First-principles data

We ran r²SCAN on La₄Ge₂Bi (I4̄2d, no. 122) and found that its EFG Vzz (La) is -5.98 ×10²¹ V/m², its (Vxx − Vyy)/Vzz at the La site is 1, its absolute value of the nuclear quadrupole coupling constant of lanthanum is 29.8 MHz, its highest La NQR frequency is 5.69 MHz, its EFG Vzz (Ge) is 5.21 ×10²¹ V/m² and its (Vxx − Vyy)/Vzz at the Ge site is 0.89.